Q: What does RPBE//r2SCAN+rVV10 give for the etch step *TiCl2 + *O + HF(g) + H2O(g) → *TiCl2-F + *O-H + H2O(g) (HF splitting its H-F bond over TiCl2 and O, with H2O as the proton's relay) on chlorinated rutile TiO2(110) (2.6 terminal Cl/nm², 2.6 bridging Cl/nm²) (before the step, one Ti at the site has bonded neighbors O at 1.83, 1.84, 1.96, 2.01 Å and Cl at 2.47, 2.50 Å, simulation cell area 1.15 nm²) (remark: not checked against measurements; includes the strain of a crowded layer; sensitive to the slab's thickness)?
A: The co-adsorption energy of both molecules before reaction (negative if bound) is -0.65 eV.